Simulation summary

formula	case	functional	remark	result
isolated neutral Ga–Ga atom pair	energies in the center-of-mass system, collision at zero impact parameter, lowest state found	scalar-relativistic Hartree-Fock	not checked against measurements	r<sub>min</sub> at 1 eV 1.994 Å; r<sub>min</sub> at 3 eV 1.806 Å; r<sub>min</sub> at 10 eV 1.540 Å; r<sub>min</sub> at 30 eV 1.273 Å; r<sub>min</sub> at 100 eV 1.007 Å; r<sub>min</sub> at 300 eV 0.797 Å
gaseous Ti(SiMe3)Cl3	name: trichloro(trimethylsilyl)titanium	ωB97M-V//ωB97X-D3(BJ)	-	Ti 3d component of the MO hosting the attached electron after geometry relaxation of the anion 83 %; Cl 3p component of the MO hosting the attached electron after geometry relaxation of the anion 10 %; fraction of the relaxed anion's excess-electron orbital outside the occupied free-atom shells 6 %; r<sub>rms</sub> of the extra electron's orbital in the relaxed anion 1.2 Å